* Ir8Ge (I4/mmm), +2% biaxial strain in the (110) plane: r2SCAN ε$_{zz}$ (z normal to the (110) plane) -2.385 %
* tetragonal CdZnS$_2$ (#115), -0.8% biaxial strain in the (110) plane: PBEsol ε$_{zz}$ (z normal to the (110) plane) 1.083 %
* tetragonal W$_3$Pd$_2$ (#139), +2% biaxial strain in the (110) plane: r2SCAN ε$_{zz}$ (z normal to the (110) plane) -3.307 %
* tetragonal Fe$_7$Pd$_9$ (#139), +0.5% biaxial strain in the (110) plane: PBEsol (remark: not the ground state) ε$_{zz}$ (z normal to the (110) plane) -0.470 %
* tetragonal CeCoGeH (#129), -2.4% biaxial strain in the (110) plane: r2SCAN ε$_{zz}$ (z normal to the (110) plane) 1.425 %
* Sr2Zn3Al5 (P-4m2), +3% biaxial strain in the (110) plane: r2SCAN ε$_{zz}$ (z normal to the (110) plane) -1.891 %
* tetragonal V$_2$Pt$_3$Zn (#123), -0.8% biaxial strain in the (110) plane: r2SCAN ε$_{zz}$ (z normal to the (110) plane) 0.862 %